MoSiC<sub>2</sub> in P3m1, Sb on the Si site (site 3 of 3), 1 in 12 by PBEsol => density of states within about 0.4 eV of the Fermi level 0.414 states/eV per atom
Zn<sub>2</sub>BiSbN<sub>4</sub> in I-4m2 by PBE+D3(BJ) => density of states within about 0.4 eV of the Fermi level 0.185 states/eV per atom
TiTe2 in C2/m by r²SCAN+rVV10 => density of states within about 0.4 eV of the Fermi level 0.413 states/eV per atom
TiPt2S2Se4 in P3m1, neutral Se-on-Pt antisite (next to 3 S and 3 Se), 36-atom cell by rev-vdW-DF2 => density of states within about 0.4 eV of the Fermi level 0.322 states/eV per atom